formula  symmetry  system  method  remark  formation energy E$_f$ [eV]
BiAg$_6$Mg  P$\bar{6}$m2  point defect $\mathrm{V_{Ag}}^{0}$ (site 2 of 2), 24-atom cell, from the pure elements  PET-OMat-S (machine-learned potential)  -  0.4
Sc5Si3  P63/mcm  neutral Sc vacancy (8-fold site), 32-atom cell, Si-rich  MS2  doubtful: it includes the strain energy of another functional's geometry  1.4
Nb$_2$SnPtS$_8$  -  point defect $\mathrm{Pt_{Nb}}^{0}$ (site 2 of 2) in a sheet, 36-atom cell, from the pure elements  optB88-vdW  doubtful: it includes the strain energy of another functional's geometry  2.3
Ir$_7$Fe  Fm$\bar{3}$m  point defect $\mathrm{H_{i}}^{0}$, 32-atom cell, Ir-rich  hybrid DFT (HSE06)  doubtful: it includes the strain energy of another functional's geometry  0.9
PdHf$_2$  Fd$\bar{3}$m  point defect $\mathrm{Pd_{Hf}}^{0}$ (14-fold site), 24-atom cell, Hf-rich  vdW-DF  doubtful: it includes the strain energy of another functional's geometry  0.4
SnGe$_7$  C2/m  point defect $\mathrm{V_{Ge}}^{0}$ (site 2 of 5), 32-atom cell, Ge-rich  PET-OMat-S (machine-learned potential)  -  1.8
Zn$_7$NiY$_2$  P$\bar{4}$m2  point defect $\mathrm{Ni_{Zn}}^{0}$ (site 1 of 5), 30-atom cell, from the pure elements  optB86b-vdW  doubtful: it includes the strain energy of another functional's geometry  0.0
Bi$_2$MnTe$_4$  P$\bar{1}$  point defect $\mathrm{V_{Bi}}^{0}$ (7-fold site), 28-atom cell, from the pure elements  hybrid DFT (HSE06)  not the ground state; doubtful: it includes the strain energy of another functional's geometry  2.6
Zn$_7$Pt  Fm$\bar{3}$m  point defect $\mathrm{Zn_{Pt}}^{0}$, 32-atom cell, Zn-rich  DFT (r2SCAN)  -  0.4
AlIn$_2$PAs$_2$  P$\bar{3}$m1  point defect $\mathrm{In_{Al}}^{0}$, 24-atom cell, from the pure elements  optB88-vdW  doubtful: it includes the strain energy of another functional's geometry  0.9
In$_4$N$_2$PAs  P$\bar{4}$2m  point defect $\mathrm{V_{As}}^{0}$, 32-atom cell, from the pure elements  DFT (r2SCAN)  -  0.9
Al$_5$AgNi$_4$  P4/mmm  point defect $\mathrm{V_{Ag}}^{0}$, 40-atom cell, from the pure elements  r2SCAN+rVV10  -  0.6